| Compound | System | Functional | Remark | Ionization energy [eV] |
|---|---|---|---|---|
| SnBiSbTe₄ | 2D sheet | PBE+D3 | doubtful | 4.9 |